{"formula": "AsInMg₁₀", "sg": "Amm2", "case": "neutral As_Mg defect (site 1 of 7), 36 atoms per supercell", "xc": "PBEsol", "mean outward shift of the defect site's first shell of neighbours [Å]": -0.058, "largest shift of a host atom [Å]": 1.310}
{"formula": "LiSbTe2", "sg": "P-3m1", "xc": "PBEsol", "lowest optical phonon at the zone centre (negative if imaginary) [cm⁻¹]": 73.50}
{"formula": "Hf3Zr2TiN6", "sg": "C2/m", "case": "(100) surface, 14.2 Å film", "xc": "PBE", "density of states within about 0.2 eV of the Fermi level [states/eV per atom]": 0.446}
{"formula": "C₂CrMo₃N₂", "sg": "P6̄m2", "case": "(112̄0)-oriented surface, 5.6-Å-thick slab", "xc": "PBEsol", "remark": "doubtful", "work function [eV]": 4.19}
{"formula": "BeCdSn2P4", "sg": "I-4", "case": "Sb substituting for Sn (site 1 of 2), 1 in 8", "xc": "r2SCAN", "calculated widest gap near the Fermi level [eV]": 0.965, "calculated gap between filled and empty levels [eV]": 0.000}
{"formula": "ScAlN2", "case": "(110) film, about 8 Å thick ({100} on the underlying cubic axes), with Y for the outermost Sc", "xc": "LDA", "ionization potential [eV]": 2.15}
{"formula": "O₄TaW", "sg": "I4₁md", "xc": "PBEsol", "lattice constant a [Å]": 6.937, "lattice constant c [Å]": 5.688, "density [g/cm³]": 10.40, "mean distance to the nearest neighbour [Å]": 1.990, "shortest distance between two atoms [Å]": 1.940}
{"formula": "hafnium dioxide", "case": "thin (100)-oriented layer, about 10 Å thick, with selenium in place of the outermost oxygen", "xc": "PBE", "calculated band gap [eV]": 0.32}
{"formula": "HfZrO4", "sg": "P21/m", "case": "(010) surface, 7.1 Å film", "xc": "PBE", "ionization potential [eV]": 5.79}
{"formula": "AuGe₂Zn", "sg": "Pmn2₁", "xc": "r2SCAN", "density of states within about 0.2 eV of the Fermi level [states/eV per atom]": 0.383}
{"formula": "aluminium antimonide", "case": "thin (110)-oriented layer, about 9 Å thick, with phosphorus in place of the outermost antimony", "xc": "SCAN", "ionization potential [eV]": 5.27}
{"formula": "Mg₂O₃Zn", "sg": "P3̄m1", "case": "(112̄0)-oriented surface, 7.5-Å-thick slab", "xc": "PBEsol", "ionization potential [eV]": 4.68}